Computed values

* orthorhombic ordered Mg0.5Zn0.25Hg0.25Te (space group Aem2): PET-MAD-S 1.6 (machine-learned potential) energy of formation -0.74 eV/atom
* orthorhombic BaCa2Ga4 (space group Immm): vdW-DF2 energy of formation -0.52 eV/atom
* tetragonal Mg4ZrTaFe2Rh8 (space group I4/mmm): LDA (remark: doubtful: it includes the strain energy of another functional's geometry) energy of formation -0.45 eV/atom
* orthorhombic Na2WF6 (space group Immm): r2SCAN-L energy of formation -2.60 eV/atom
* tetragonal Fe2Pd9Cu (space group P4/mmm): PET-OMat-S (machine-learned potential) energy of formation -0.10 eV/atom
* monoclinic ordered MgSnP1.5Sb0.5 (space group C2): PBEsol energy of formation -0.22 eV/atom
* cubic YS (space group F-43m): PBEsol energy of formation -1.66 eV/atom
* trigonal PtNiCu2Al6 (space group P3m1): MACE-MPA-0 (machine-learned potential) energy of formation -0.51 eV/atom
* monoclinic Bi2Te3 (space group C2/m): PBEsol+D3(BJ) energy of formation -0.18 eV/atom; vs experiment: Bi2Te3 (R-3m): formation enthalpy = -77.38 kJ/mol (273 K, metal solution calorimetry)
* monoclinic Ru7Si2O12 (space group C2/c): PBEsol energy of formation -0.90 eV/atom
* hexagonal Sc3RuIr2Pb3 (space group P-62m): MS-PBEl (remark: doubtful: it includes the strain energy of another functional's geometry) energy of formation -0.47 eV/atom
* orthorhombic ordered Cs2SrCl2I0.5Br1.5 (space group Amm2): PBEsol energy of formation -2.16 eV/atom
* monoclinic C6H6INO (space group P21): SevenNet-l3i5+D3(BJ) (machine-learned potential) energy of formation -0.18 eV/atom
* trigonal In4Al2PSb5 (space group P3m1): PET-OMAD-S (machine-learned potential) energy of formation -0.07 eV/atom
* tetragonal TbOF (space group P4/nmm): SevenNet-0 (machine-learned potential) energy of formation -3.76 eV/atom
* orthorhombic ordered Zn0.4Cd0.6S0.2Se0.8 (space group Imm2): PET-MAD-S 1.6+D3(BJ) (machine-learned potential) energy of formation -0.80 eV/atom
* SmMnGe (space group P4/nmm): PBEsol energy of formation -0.43 eV/atom
* monoclinic C16H12Se2 (space group P21): rVV10 energy of formation -0.04 eV/atom
* rhombohedral BaCu4Sb2 (space group R-3m): r2SCAN energy of formation -0.31 eV/atom
* tetragonal SrNiPb3 (space group I4mm): PBEsol energy of formation -0.26 eV/atom
* BeZnPb2As4 (space group Ama2): MS1 (remark: doubtful: it includes the strain energy of another functional's geometry) energy of formation -0.04 eV/atom
* rhombohedral K3RbMgP2 (space group R3m): PBEsol energy of formation -0.32 eV/atom
* Pb2SnS3 (space group I4/mmm): PBEsol energy of formation -0.53 eV/atom
* orthorhombic NbMoAuAl5 (space group Pmm2): HSE06 energy of formation -0.42 eV/atom